Computed values

Compound, Theory, Magnetic moment per atom [μB per atom]
β-yttrium fluoride, HSE06+D3, 0.00